First-principles data

| Formula | System | Functional | Remark | Calculated band gap (counting any defect levels) [eV] |
|---|---|---|---|---|
| wz-GaN with a cation-site La concentration of 8.33% | (0001) growth plane, +2% biaxial strain, disorder represented by a single quasi-random Ga44La4N48 supercell | HSE06 on r2SCAN+rVV10 geometries | this method missed its lab check | 2.69 |